DFT results

[rev-vdW-DF2] bare Al(111), ordered monolayer of the phosphonic acid C11H25O4P (R-PO(OH)2 → RPO3H* + ½ H2, R = 11-hydroxyundecyl), 4.15 molecules per nm², 2 per cell (remark: not checked against measurements): work function of the bare surface = 4.23 eV